atomic H adsorbed on Ru(0001) precovered with 1.9 (Cp) per nm², 1.59 nm² cell
functional: rev-vdW-DF2
nearest-neighbour H_ads–Ru_surf distance: 1.90 angstrom